Computed values

compound, symmetry, system, method, result
xenotime-type HoAsO4, -, absolute temperature 300 K, r2SCAN, cubic forces at classical thermal displacements percent of harmonic 14; four phonon percent of heat carrying phonons scattering 5; tunnelling percent of conductivity 3
Ba2Ca2P2Se, I4/mmm, -, r²SCAN+rVV10, formation energy -1.30 eV/atom
monoclinic Tl2CS3, C2/c, positive charge carriers (holes), r²SCAN with spin–orbit coupling, Seebeck coefficient at 300 K (doping 1e+18 per cm³) 678 μV/K; Seebeck coefficient at 300 K (doping 1e+19 per cm³) 480 μV/K; Seebeck coefficient at 300 K (doping 1e+20 per cm³) 288 μV/K; Seebeck coefficient at 300 K (doping 1e+21 per cm³) 124 μV/K
monoclinic BaTi3(BO3)4, C2, -, r²SCAN+U, "rms displacement at 298 K (Ba, a) 0.087 Å; rms displacement at 298 K (Ba, b) 0.081 Å; rms displacement at 298 K (Ba, c) 0.087 Å; rms displacement at 298 K (Ti, a) 0.068 Å; rms displacement at 298 K (Ti, b) 0.065 Å; rms displacement at 298 K (Ti, c) 0.068 Å"
monoclinic ordered SnTe0.5Se1.5, Pm, absolute temperature 300 K, r²SCAN+rVV10, cubic forces at classical thermal displacements percent of harmonic 18; four phonon percent of heat carrying phonons scattering 5; tunnelling percent of conductivity 2
Be5Te3Se2, I-4m2, -, r2SCAN, refractive indices for light polarised (across c) 2.536; refractive indices for light polarised (along c) 2.530
MgSn(AsO4)2, C2/m, -, r2SCAN, vibrational free energy (50 K) 78 meV/atom; vibrational free energy (100 K) 77 meV/atom; vibrational free energy (200 K) 69 meV/atom; vibrational free energy (298 K) 55 meV/atom; vibrational free energy (600 K) -23 meV/atom; vibrational free energy (1000 K) -180 meV/atom
1T-HfS2, -, -, HSE06 with spin–orbit coupling, undoped Seebeck coefficient (900 K) -179 μV/K
hexagonal ScGaO3, P63/mmc, positive charge carriers (holes), r²SCAN with spin–orbit coupling, Seebeck coefficient at 600 K (doping 1e+18 per cm³) 712 μV/K; Seebeck coefficient at 600 K (doping 1e+19 per cm³) 515 μV/K; Seebeck coefficient at 600 K (doping 1e+20 per cm³) 323 μV/K; Seebeck coefficient at 600 K (doping 1e+21 per cm³) 171 μV/K
TlCdCl3, Pnma, electrons, HSE06 with spin–orbit coupling, highest power factor over relaxation time (300 K) 8.3 ×10¹⁰ W/(m K² s); highest power factor over relaxation time (600 K) 16 ×10¹⁰ W/(m K² s); highest power factor over relaxation time (900 K) 24 ×10¹⁰ W/(m K² s)
Cd3TeS2, Fdd2, -, r²SCAN and r²SCAN+rVV10, highest polar longitudinal frequency 294 cm-1
monoclinic As2SeS2, P21/c, absolute temperature 300 K, r²SCAN+rVV10, lattice thermal conductivity 1.5 W/(m K); isotopically pure lattice thermal conductivity 1.5 W/(m K); lattice thermal conductivity in 100 nm grains 1.1 W/(m K); lattice thermal diffusivity 0.92 mm²/s; isochoric heat capacity 1.58 MJ/(m³ K); heat capacity weighted anharmonic linewidth percent of frequency 1.7
rhombohedral La6MoO12, R-3, absolute temperature 300 K, r2SCAN, frequency below which heat is carried (50%) 46 cm-1; frequency below which heat is carried (90%) 131 cm-1
rhombohedral KLi6TaO6, R-3m, -, r2SCAN, volume 9.9 Å³/atom
MgCdTeSe, I212121, -, r²SCAN with spin–orbit coupling, "undoped Seebeck coefficient (a, 900 K) -583 μV/K; undoped Seebeck coefficient (b, 900 K) -574 μV/K; undoped Seebeck coefficient (c, 900 K) -731 μV/K"
Ba2Pd(PO4)2, C2/m, electrons, r²SCAN with spin–orbit coupling, Seebeck coefficient at 300 K (doping 1e+18 per cm³) -724 μV/K; Seebeck coefficient at 300 K (doping 1e+19 per cm³) -526 μV/K; Seebeck coefficient at 300 K (doping 1e+20 per cm³) -326 μV/K; Seebeck coefficient at 300 K (doping 1e+21 per cm³) -115 μV/K